Simulation summary

| Compound | Theory | Remark | Result |
|---|---|---|---|
| the reaction SiF2CH3* → SiFCH3* + F* on Ir(111) | harmonic transition-state theory on r²SCAN+rVV10//rev-vdW-DF2 | the same calculation in rev-vdW-DF2 missed its lab check on barriers | base-10 logarithm of the forward reaction rate constant in s⁻¹ at 200 °C -2.4; base-10 logarithm of the forward reaction rate constant in s⁻¹ at 300 °C 0.2; base-10 logarithm of the forward reaction rate constant in s⁻¹ at 400 °C 2.1; log10 of the backward rate constant in site⁻¹ s⁻¹ at 300 °C and unit coverages 9.1 |
| surface reaction CH3N(CH2)CH3_ads → N(CH3)2_ads + CH2_ads at the Al-terminated (001) surface of θ-CuAl2 | harmonic transition-state theory on r²SCAN+rVV10//rev-vdW-DF2 | the same calculation in rev-vdW-DF2 missed its lab check on barriers | base-10 logarithm of the forward reaction rate constant in s⁻¹ at 200 °C 4.4; base-10 logarithm of the forward reaction rate constant in s⁻¹ at 300 °C 6.1; base-10 logarithm of the forward reaction rate constant in s⁻¹ at 400 °C 7.3; log10 of the backward rate constant in site⁻¹ s⁻¹ at 300 °C and unit coverages -6.4 |
| NH3* + O* -> NH2* + OH* on Al/Rh-terminated RhAl (110) | harmonic transition-state theory on optB88-vdW//rev-vdW-DF2 | the same calculation in rev-vdW-DF2 missed its lab check on barriers | 200 °C forward rate constant per site at unit coverages, log10(k/s⁻¹) 4.6; 300 °C forward rate constant per site at unit coverages, log10(k/s⁻¹) 5.9; 400 °C forward rate constant per site at unit coverages, log10(k/s⁻¹) 6.8; log10 of the backward rate constant in site⁻¹ s⁻¹ at 300 °C and unit coverages 8.7 |
| the reaction Mo(PF3)* → Mo* + PF3* on Si-terminated tetragonal MoSi2(112) | harmonic transition-state theory on rev-vdW-DF2 | this method missed its lab check on barriers | base-10 logarithm of the forward reaction rate constant in s⁻¹ at 200 °C -0.5; base-10 logarithm of the forward reaction rate constant in s⁻¹ at 300 °C 1.9; base-10 logarithm of the forward reaction rate constant in s⁻¹ at 400 °C 3.6; log10 of the backward rate constant in site⁻¹ s⁻¹ at 300 °C and unit coverages 13.1 |
| TiF2* + H* -> TiF* + HF* on Si/Ti-terminated Ti5Si3 (0001) | harmonic transition-state theory on optB88-vdW//rev-vdW-DF2 | the same calculation in rev-vdW-DF2 missed its lab check on barriers; the program warned about an electronic state | 200 °C forward rate constant per site at unit coverages, log10(k/s⁻¹) -19.9; 300 °C forward rate constant per site at unit coverages, log10(k/s⁻¹) -14.0; 400 °C forward rate constant per site at unit coverages, log10(k/s⁻¹) -9.9; log10 of the backward rate constant in site⁻¹ s⁻¹ at 300 °C and unit coverages 12.9 |
| dissociation of adsorbed Mo(NH)F into adsorbed MoNF and H on Mo/N-terminated β-Mo2N(001) | harmonic transition-state theory on r²SCAN+rVV10//rev-vdW-DF2 | the same calculation in rev-vdW-DF2 missed its lab check on barriers | base-10 logarithm of the forward reaction rate constant in s⁻¹ at 200 °C 1.5; base-10 logarithm of the forward reaction rate constant in s⁻¹ at 300 °C 3.5; base-10 logarithm of the forward reaction rate constant in s⁻¹ at 400 °C 5.0; log10 of the backward rate constant in site⁻¹ s⁻¹ at 300 °C and unit coverages 3.7 |
| COH(a) → OH(a) + C(a) on the Si-terminated (111) face of the C54 polymorph of TiSi2 | harmonic transition-state theory on RPBE//rev-vdW-DF2 | - | base-10 logarithm of the forward reaction rate constant in s⁻¹ at 200 °C 9.8; base-10 logarithm of the forward reaction rate constant in s⁻¹ at 300 °C 10.2; base-10 logarithm of the forward reaction rate constant in s⁻¹ at 400 °C 10.6 |
| ring-opening step cyclo[CCHCHCHCH]* -> CHCHCHCCH* on the Cu(111) surface | harmonic transition-state theory on RPBE//rev-vdW-DF2 | - | base-10 logarithm of the forward reaction rate constant in s⁻¹ at 200 °C -6.6; base-10 logarithm of the forward reaction rate constant in s⁻¹ at 300 °C -3.2; base-10 logarithm of the forward reaction rate constant in s⁻¹ at 400 °C -0.7; log10(k_−1/s⁻¹), reverse step, T = 300 °C 2.5 |